At the RPBE//rev-vdW-DF2 level, NH3* dissociation to NH2* and H* on the Rh(111) surface at a Cp precoverage of 1.9 nm⁻² (surface cell area 1.57 nm²) shows a barrier height from the adsorbed reactant to the transition state of 1.36 eV, a reverse Ea relative to isolated adsorbed products of 1.15 eV and an apparent activation barrier, referenced to the gas-phase reactant of 1.08 eV.